Calculated properties

CoTi2S4 [C2/m], (001) surface, 5.1 Å film; r2SCAN+rVV10; surface energy: 1.80 J m⁻²
Ti3CoS6(11-20) surface [R-3], 8.6 Å thin film; SevenNet-0 (machine-learned potential); surface energy: 0.52 J m⁻²
TlF(010) surface [Pmmn], 17.8 Å thin film; SevenNet-0 (machine-learned potential); surface energy: 0.16 J m⁻²
Bi2SO6(001) surface [C2/c], 15.6 Å thin film; DFT (r2SCAN); surface energy: 0.44 J m⁻²
AgCuIn2Se4(100) surface [I-42m], 5.9 Å thin film; r2SCAN+D3(BJ); surface energy: 0.93 J m⁻²
CsFe2Se3 [Cmcm], (110) surface, 22.1 Å film; DFT (r2SCAN) (remark: doubtful: it includes the strain energy of another functional's geometry); surface energy: 0.09 J m⁻²
Pd4Au4Ag(100) surface [I4/mmm], 16.9 Å thin film; DFT (PBEsol); surface energy: 1.64 J m⁻²
Cs3ClBr2(10-10) surface [P-3m1], 4.3 Å thin film; PET-MAD-S 1.6+D3(BJ) (machine-learned potential); surface energy: 0.28 J m⁻²
WMoGe2(11-20) surface [P-6m2], 6.3 Å thin film; PET-OMAD-S (machine-learned potential); surface energy: 2.40 J m⁻²
RuPdGa2(110) surface [P4/mmm], 6.5 Å thin film; hybrid DFT (HSE06) (remark: doubtful: it includes the strain energy of another functional's geometry); surface energy: 1.54 J m⁻²
TiV2Ir(110) surface [Ama2], 5.9 Å thin film; r2SCAN+SOC (remark: doubtful: it includes the strain energy of another functional's geometry); surface energy: 3.06 J m⁻²
Y3Pd [Pnma], (100) surface, 7.0 Å film; DFT (r2SCAN) (remark: doubtful: it includes the strain energy of another functional's geometry); surface energy: 1.24 J m⁻²
ScGeTe(100) surface [P4/nmm], 5.7 Å thin film; r2SCAN+SOC (remark: doubtful: it includes the strain energy of another functional's geometry); surface energy: 1.05 J m⁻²
Ga3NPSb(010) surface [Cm], 3.7 Å thin film; DFT (r2SCAN); surface energy: 0.39 J m⁻²
In2HfCl2Br4(001) surface [C2/m], 17.9 Å thin film; MACE-MPA-0 (machine-learned potential); surface energy: 0.03 J m⁻²
Pb2SnS2Se [P-3m1], (11-20) surface, 8.4 Å film; DFT (PBEsol); surface energy: 0.31 J m⁻²
Li2UN2 [P-3m1], (11-20) surface, 6.9 Å film; SevenNet-l3i5 (machine-learned potential); surface energy: 0.81 J m⁻²
Pd4Cu(110) surface [I4/mmm], 5.8 Å thin film; hybrid DFT (HSE06) (remark: doubtful: it includes the strain energy of another functional's geometry); surface energy: 1.50 J m⁻²
Y3NiZn2Al3(10-10) surface [P-62m], 6.0 Å thin film; HISS (remark: doubtful: it includes the strain energy of another functional's geometry); surface energy: 1.42 J m⁻²
RhIn2 [P-62m], (10-10) surface, 12.8 Å film; hybrid DFT (HSE06) (remark: doubtful: it includes the strain energy of another functional's geometry); surface energy: 1.01 J m⁻²
Ru2Si [C2/m], (100) surface, 14.6 Å film; hybrid DFT (HSE06) (remark: doubtful: it includes the strain energy of another functional's geometry); surface energy: 2.97 J m⁻²
La4PdAg3(110) surface [P4/mmm], 10.6 Å thin film; PET-OMat-S (machine-learned potential); surface energy: 0.57 J m⁻²
BaAsF [C2/m], (010) surface, 4.5 Å film; DFT (PBEsol); surface energy: 0.37 J m⁻²
NbVO5(010) surface [P2_1/m], 3.7 Å thin film; hybrid DFT (HSE06); surface energy: 0.51 J m⁻²